Simulation summary

We ran DFT-HSE06 on N replacing S (site 2 of 3) in Ag₂GeSbS₄ [Pmn2₁, no. 31] (on 1 of 16 sublattice sites) (remark: doubtful: the cells may differ in a second way, such as a distortion that only some of them made, so their differences needn't come from the stated change) and found that its electronic DOS in a window of about ±0.4 eV centered on the Fermi energy is 0.106 states/eV per atom.